1. Y$_{2}$CoIr$_{3}$Si$_{4}$ [P$\bar{4}$m2]: DFT-r2SCAN states at the Fermi level per eV per atom of its element (Y 4d) 0.68, states at the Fermi level per eV per atom of its element (Co 3d) 0.62, states at the Fermi level per eV per atom of its element (Ir 5d) 0.42, states at the Fermi level per eV per atom of its element (Si 3p) 0.34